crystal  space group  functional  lattice constant of the cubic crystal in r2SCAN [Å]  lowest polar frequency in r2SCAN [cm⁻¹, negative if imaginary]  depth of the deepest polar well in r2SCAN [meV per formula unit]  polarisation at the well's bottom in r2SCAN [μC/cm²]  polar mode's effective charge in r2SCAN [e]
rhombohedral CsGeCl3  R3m  r2SCAN  5.277  -159  163.8  32.8  7.13